When orthorhombic Sc₃RhIn₂AlGe₂ (Amm2) is calculated with DFT-r2SCAN, the volume-normalized absorption cross section of a small nanosphere in water (400–700 nm) is 10 μm²/μm³ and the volume-normalized absorption cross section of a small nanosphere in water (700–1350 nm) is 3.9 μm²/μm³.

We ran r2SCAN+rVV10 on triclinic C₁₄H₁₈ClCuN₄S₂ (P-1) and found that its N–H nearest-neighbor distance is 1.02 Å, its H–C nearest-neighbor distance is 1.08 Å, its N–C nearest-neighbor distance is 1.31 Å, its nearest-neighbour C–C distance is 1.38 Å, its C–S nearest-neighbor distance is 1.68 Å and its N–Cu nearest-neighbor distance is 2.02 Å.